GGA-PBEsol gives the (010) surface of Cs2HfS3 [P21/m] (3.9 Å film) an average nearest-neighbor distance of 2.713 Å, a film thickness measured between the outermost atomic centers of 3.629 Å and a shortest interatomic distance d<sub>min</sub> of 2.336 Å.

GGA-PBE predicts that a (100) slab of intermetallic Zr<sub>3</sub>Ga<sub>2</sub> [P4/mbm, tetragonal] (7.3 Å film) has a density of states within about 0.2 eV of the Fermi energy of 1.370 states/eV per atom.

GGA-PBE gives a (001) slab of rock-salt silver(I) chloride [Fm-3m, cubic] (8.4 Å film) an average nearest-neighbor distance of 2.775 Å and a film thickness measured between the outermost atomic centers of 5.712 Å.

GGA-PBEsol gives Cs<sub>2</sub>Sn<sub>4</sub>Cl<sub>5</sub>Br<sub>5</sub> [Cm, monoclinic] an average volume per atom of 30.8 Å^3/atom.

GGA-PBE predicts that the (100) surface of TaWMo [Fmm2] (8.0 Å film) has a surface energy σ of 3.45 J/m^2.

SevenNet-0 (machine-learned potential) predicts that Sn<sub>Si</sub> (q = 0) (site 6 of 9) in ordered Sn<sub>0.1</sub>Si<sub>0.9</sub> [Cm, monoclinic] (30-atom cell, Si-rich) has a defect formation energy of -0.24 eV.

r²SCAN+rVV10 predicts that Hf<sub>Zr</sub> in ordered Zr<sub>0.25</sub>Ti<sub>0.75</sub>N [Pm-3m, cubic] (1 in 4) has a density of states within about 0.4 eV of the Fermi energy of 0.419 states/eV per atom.

GGA-PBEsol gives cadmium indium selenide [Aem2, orthorhombic] an average volume per atom of 28.2 Å^3/atom.